First-principles data

* Si dangling bond (backed by two Ge and one O) with added O near the interface of HfO2/SiO2 on Si0.75Ge0.25(001) strained to Si, 0.4 Å into the Si0.75Ge0.25 from interface 4, the lower (001) face of Si0.75Ge0.25 against SiO2: DFT (r2SCAN) (remark: one site in one model; one charge is only metastable; a lower structure may be missing; the passivant also bonds to other atoms; includes a wider rearrangement of the stack; the same calculation in HSE06 missed its lab check) (0/-1) charge transition level above the VBM of Si$_{0.75}$Ge$_{0.25}$ -0.41 eV
* SiO$_{2}$ on Si$_{0.75}$Ge$_{0.25}$(110) strained to the silicon lattice, Si dangling bond (backed by three Si, a centre of the Pb family) near the interface, 0.8 Å into the Si0.75Ge0.25 from interface 2: hybrid DFT (HSE06) (remark: one site in one model; this method failed its lab check on Si and SiC) (0/-1) charge transition level above the VBM of Si$_{0.75}$Ge$_{0.25}$ 0.85 eV, trap depth below the Si$_{0.75}$Ge$_{0.25}$ conduction band edge, 0/-1 transition 0.04 eV, thermodynamic charge-state transition energy (0/-1) measured from the valence band top of amorphous SiO$_{2}$ 4.72 eV, trap level (0/-1) below E$_{C}$ of a-SiO$_{2}$ 2.75 eV
* Ge vacancy near the interface of pseudomorphic Si$_{0.75}$Ge$_{0.25}$ on Si(001), 3.4 Å into the Si0.75Ge0.25 from interface 1, at a site bonded to 2 Ge + 2 Si: HISS (remark: one site in one model; one charge is only metastable; includes a wider rearrangement of the stack; the same calculation in HSE06 missed its lab check) (+2/0) charge transition level above the VBM of Si$_{0.75}$Ge$_{0.25}$ -0.05 eV, (+1/0) charge transition level above the VBM of Si$_{0.75}$Ge$_{0.25}$ -0.07 eV